First-principles data

Within DFT (r2SCAN), Ce2MnCuSi4 (Amm2) is found to have a total magnetic moment per atom of 0.27 μ_B/atom.
Within LDA (VWN), Sr₂FeWSe₆ (Fm3̄m) is found to have a total magnetic moment per atom of 0.37 μ_B/atom.
Fe₄CoSn₂ (R3̄m) was studied in DFT (r2SCAN), where its total magnetic moment per atom equals 1.59 μ_B/atom.
Within DFT (PBEsol), UIr2Ge2 (I4/mmm) (+2% biaxial strain in the (001) plane) (remark: not the ground state) is found to have a total magnetic moment per atom of 0.45 μ_B/atom.
Within PBEsol+SOC, Ti3Cu4 (I4/mmm) (+2.4% biaxial strain in the (001) plane) is found to have a total magnetic moment per atom of 0.05 μ_B/atom.
SrRuTeO₆ (P3̄1c) was studied in DFT (PBEsol), where its total magnetic moment per atom equals 0.22 μ_B/atom.
Sr2RuMnO6 (P4/mcc) was studied in mBEEF, where its total magnetic moment per atom equals 0.53 μ_B/atom.
Within LDA+U, CuTiO₃ (P1̄) is found to have a total magnetic moment per atom of 0.10 μ_B/atom.
Within r²SCAN+rVV10, CdNi₂Br₆ (P3̄1m) is found to have a total magnetic moment per atom of 0.44 μ_B/atom.
MnFe₄ (C2/m) was studied in TM, where its total magnetic moment per atom equals 1.90 μ_B/atom.
NiTa₂Br₁₂ (P1̄) was studied in MS-PBEl, where its total magnetic moment per atom equals 0.13 μ_B/atom.
wolframite-type NiMoO4 (P2/c) (at 20 GPa) was studied in PBEsol+SOC, where its total magnetic moment per atom equals 0.33 μ_B/atom.
SbNiF₆ (R3̄) (at 1.5 GPa) was studied in LDA (VWN), where its total magnetic moment per atom equals 0.16 μ_B/atom.
Lu2CoCuO6 (R-3) (on the lattice of La2CoCuO6) was studied in hybrid DFT (HSE06), where its total magnetic moment per atom equals 0.20 μ_B/atom.
Mn₄Co₈SnPb₃ (Pm3̄m) (ε_[001] = -1.6%, uniaxial) was studied in DFT (PBEsol), where its total magnetic moment per atom equals 1.27 μ_B/atom.
Within r²SCAN-L, Hf₄FeIr₃ (I4/mmm) is found to have a total magnetic moment per atom of 0.18 μ_B/atom.